| crystal | symmetry | case | functional | remark | defect formation enthalpy ΔH$_{f}$ [eV] |
|---|---|---|---|---|---|
| YbAl3B4O12 | R32 | neutral Al vacancy, 40-atom cell, from the pure elements | PET-OMat-S (machine-learned potential) | - | 12.75 |
| Sn$_{2}$Pd$_{3}$Sc$_{2}$ | R3m, #160 | neutral V$_{\mathrm{Pd}}$ center (14-fold site), 28-atom cell, from the pure elements | r2SCAN+SOC | doubtful: it includes the strain energy of another functional's geometry | 0.85 |